DFT results

1. gas-phase reaction YF3 + NH3 → YF2(NH2) + HF: ωB97M-V//PBE0-D3(BJ) (remark: not checked against measurements) reaction enthalpy ΔHr at T = 298 K 127.0 kJ/mol, ΔG_rxn at 298 K and 1 bar 127 kJ/mol, ΔG_rxn at 500 K and 1 bar 126 kJ/mol, ΔG_rxn at 700 K and 1 bar 124 kJ/mol
2. gas-phase reaction Zr(nPr)(OMe)3 → ZrH(OMe)3 + propene: r²SCAN-D4//PBE0-D3(BJ) (remark: not checked against measurements) reaction enthalpy ΔHr at T = 298 K 111.4 kJ/mol
3. the gas-phase reaction MoCp2H2 + NH3 → MoCpH2(NH2) + CpH: PBE0-D3(BJ) (remark: not checked against measurements; a ground state's spin is unsure) reaction enthalpy ΔHr at T = 298 K 219.8 kJ/mol, entropy change of the reaction at 298 K and 1 bar 63 J/(mol K)
4. the gas-phase protolysis WCl6 + HCOOH → W(HCOO)Cl5 + HCl: r²SCAN-D4//ωB97X-D3(BJ) (remark: the same calculation in ωB97M-V missed its lab check on transition metals' reaction enthalpies) enthalpy change of the reaction at 298 K 10.2 kJ/mol
5. gas-phase reaction Ta(OEt)5 + NH3 → Ta(NH2)(OEt)4 + EtOH: CCSD(T)//PBE0-D3(BJ) (remark: not checked against measurements) reaction enthalpy ΔHr at T = 298 K 53.4 kJ/mol
6. the gas-phase reaction Pt(MeCp)(CH3)3 → Pt(MeCp)(CH3)2 + CH3: PBE0-D3(BJ) (remark: not checked against measurements) reaction enthalpy ΔrH at T = 298 K 212.5 kJ/mol, ΔrS(298 K, 1 bar) 172 J/(mol K)
7. homogeneous gas reaction VOCl3 + BH3 → VH(BH2O)Cl3 (addition route): PW6B95-D3(BJ)//ωB97X-D3(BJ) (remark: not checked against measurements) enthalpy change of the reaction at 298 K -35.8 kJ/mol
8. gas-phase conversion of RhCl(PF3)2 to RhI(PF3)2 via protonolysis by HI with release of HCl: CCSD(T)//ωB97X-D3(BJ) (remark: the same calculation in ωB97M-V missed its lab check on transition metals' reaction enthalpies) enthalpy change of the reaction at 298 K -38.3 kJ/mol
9. the gas-phase silylation Ru(dmpd)2 + SiH4 → Ru(SiH3)(dmpd) + Hdmpd, Hdmpd: 2,4-dimethyl-1,3-pentadiene, dmpd: 2,4-dimethylpentadienyl: PBE0-D3(BJ)//ωB97X-D3(BJ) (remark: not checked against measurements) enthalpy change of the reaction at 298 K 183.7 kJ/mol
10. the gas-phase reaction HCHO → CO + H2: optB88-vdW//PBE0-D3(BJ) (remark: not checked against measurements) reaction enthalpy ΔrH at T = 298 K 12.4 kJ/mol
11. the gas-phase reaction AsH2(OEt) → AsH + EtOH: ωB97M(2)//PBE0-D3(BJ) (remark: not checked against measurements) reaction enthalpy ΔHr at T = 298 K 142.8 kJ/mol
12. gas-phase reaction Si(CH3)3(OH) → Si(CH3)2(OH) + CH3: r²SCAN+rVV10//PBE0-D3(BJ) (remark: not checked against measurements) reaction enthalpy ΔrH at T = 298 K 361.2 kJ/mol
13. the gas-phase reaction P(OEt)3 + NH3 → P(NH2)(OEt)2 + EtOH: r²SCAN-D4//PBE0-D3(BJ) (remark: not checked against measurements) reaction enthalpy ΔHr at T = 298 K 40.5 kJ/mol
14. SiH3SiH2 + H2 abstraction channel of the gas-phase H + Si2H6 reaction: CCSD(T)//ωB97X-D3(BJ) enthalpy change of the reaction at 298 K -63.1 kJ/mol
15. gas-phase reaction CH3CH2CH2CH3 → CH3CH2CH2 + CH3: ωB97M(2)//PBE0-D3(BJ) (remark: not checked against measurements) reaction enthalpy ΔrH at T = 298 K 379.8 kJ/mol
16. gas-phase reaction MoO2F2 + H2 → MoO2HF + HF: ωB97M(2)//PBE0-D3(BJ) (remark: not checked against measurements) reaction enthalpy ΔHr at T = 298 K 116.3 kJ/mol